First-principles data

CPZr2 [R-3m, No. 166] | GGA-PBEsol | frequency of the lowest Γ-point optical mode (negative values denote imaginary frequencies): 168.4 cm-1
CuMoNi2 [Pmm2, No. 25] | r²SCAN | EPC constant λ: 0.826 | electron MFP at 300 K: 2.628 nm
NbTaZr [I4mm, No. 107] | r2SCAN-L | electronic DOS in a window of about ±0.2 eV centered on the Fermi energy: 1.383 states/eV per atom | average Fermi velocity: 3.467 10⁵ m/s
InSbV6 [Pm-3, No. 200] | GGA-PBEsol | electronic DOS in a window of about ±0.2 eV centered on the Fermi energy: 1.506 states/eV per atom | polycrystalline shear modulus in the Voigt-Reuss-Hill approximation: 31.77 GPa | modulus of elasticity (Hill average): 89.95 GPa | C11: 259.7 GPa | C12: 136.3 GPa | C44: 19.68 GPa
manganese aluminum [Pm-3m, No. 221], +1.6% biaxial strain in (110), no Poisson relaxation | GGA-PBEsol | total magnetic moment per atom: 0.93 μ_B/atom
ordered Al0.5Ga0.5N [Pmc21, No. 26] | GGA-PBEsol | aggregate shear-wave velocity VS: 4.883 km s⁻¹ | Debye temperature (elastic): 728.3 K
Li2ZnAsS4 [I-42m] | r2SCAN+SOC (remark: doubtful: the average over energy may be far from the value at the Fermi level itself, and can even change the other way) | electronic DOS in a window of about ±0.2 eV centered on the Fermi energy: 0.375 states/eV per atom
Al3AsSb2 [P3m1, No. 156] | GGA-PBEsol | directionally averaged hole effective mass (harmonic mean): 0.183 mₑ | polycrystalline shear modulus in the Voigt-Reuss-Hill approximation: 31.67 GPa | modulus of elasticity (Hill average): 80.44 GPa | C11: 105.3 GPa | C12: 36.59 GPa
TaW2CN2 [C2], at 5 GPa | GGA-PBEsol | cell volume per atom: 10.2 A^3/atom
Cu2GePt3 [Cmmm, No. 65] | GGA-PBEsol | Debye temperature (elastic): 285.5 K
AgAl4CuSi2Sr2 [C2, No. 5] | PET-OMat-S (machine-learned potential) | bulk modulus K: 64 GPa
MoRh [P2/m, No. 10] | GGA-PBEsol | cell volume per atom: 14.2 A^3/atom
InBY4Sb6 [Cm] | r2SCAN+SOC | enthalpy of formation: -0.45 eV/atom
Ge2LuO7Y [C2, No. 5] | GGA-PBEsol | directionally averaged hole effective mass (harmonic mean): 2.193 mₑ | polycrystalline shear modulus in the Voigt-Reuss-Hill approximation: 46.70 GPa | modulus of elasticity (Hill average): 125.1 GPa | Poisson's ratio (Hill): 0.340 | polycrystalline longitudinal sound velocity: 5.790 km s⁻¹ | aggregate shear-wave velocity VS: 2.854 km s⁻¹
AlRu2Si2 [P-3m1, No. 164], at the lattice parameters of Co2AlSi2 | r²SCAN | avg. NN distance rNN: 2.245 Å | mean bond length between the Ru site and its 11 nearest neighbours: 2.460 Å
Mg2Pt3W [P4/mmm, No. 123] | MACE-MPA-0 (machine-learned potential) | enthalpy of formation: -0.61 eV/atom
Ag2CaIn [P4/mmm, No. 123] | HSE | bulk modulus K: 49 GPa
ZnC2N2S2 [C2/m] | rVV10 | cell volume per atom: 17.3 A^3/atom
AuPd2Sc3 [P4/mmm, No. 123] | MACE-MPA-0 (machine-learned potential) | frequency of the lowest Γ-point optical mode (negative values denote imaginary frequencies): 55.15 cm-1
ordered MnS0.2Se0.6Te0.2 [R3m, No. 160] | SevenNet-l3i5 (machine-learned potential) (remark: not the ground state) | bulk modulus K: 52 GPa
BaCu2SiS4 [I-42m] | r²SCAN | enthalpy of formation: -1.06 eV/atom
zinc antimony nitride [Cmc21, No. 36], at the lattice parameters of Zn2PN3 | r2SCAN+D3(BJ) (remark: doubtful) | mean high-frequency relative permittivity: 6.382 | zero-frequency electronic refractive index (directional average): 2.526
Zr5Zn [P-62m], +2.25% shear strain between [1-100] and [11-20] | HSE | frequency of the lowest Γ-point optical mode (negative values denote imaginary frequencies): 64.27 cm-1
F6Ni2Sr [P-31m, No. 162] | GGA-PBEsol | C44: 38.67 GPa | maximum atom-resolved spin moment: 1.675 μB | Poisson's ratio (Hill): 0.344 | polycrystalline longitudinal sound velocity: 5.140 km s⁻¹ | aggregate shear-wave velocity VS: 2.508 km s⁻¹ | Debye temperature (elastic): 350.9 K
rutile tin dioxide [P42/mnm, No. 136] | r²SCAN | mean high-frequency relative permittivity: 4.117 | zero-frequency electronic refractive index (directional average): 2.029 [experimental value: electronic permittivity = 3.92 (rutile, low temperature), refractive index = 1.996 (tetragonal, at 589 nm)]
Ag4Ge2S4TeSe [Cm] | PET-OMat-S (machine-learned potential) | cell volume per atom: 25.0 A^3/atom
CPb4Si3 [P3m1, No. 156] | DFT-LDA (remark: without LO-TO splitting) | highest Γ-point phonon frequency: 496 cm-1
RbMgInBr6 [P312], on the lattice of RbCdInBr6 | B3PW91 | calculated VBM–CBM gap: 4.24 eV
MoNbPd4 [Pmmm, No. 47] | optB88-vdW | calculated VBM–CBM gap: 0.00 eV
AgAu2Zn [P4/mmm, No. 123] | PET-OMat-S (machine-learned potential) | enthalpy of formation: -0.17 eV/atom
AsF4Rb [C2, No. 5] | HSE | calculated VBM–CBM gap: 6.24 eV
Al4As3Bi [P-43m, No. 215] | r²SCAN | ρ_calc: 4.510 g cm⁻³ | avg. NN distance rNN: 2.512 Å | a: 5.842 Å | mean bond length between the Al site and its 4 nearest neighbours: 2.532 Å